r²SCAN+D3(BJ)+SOC gives a neutral hydrogen vacancy in PdHf<sub>2</sub>H<sub>2</sub> [I4/mmm] (vs. pure elements, 25 atoms/cell) (remark: doubtful: it includes the strain energy of another functional's geometry) a formation energy of 0.8 eV.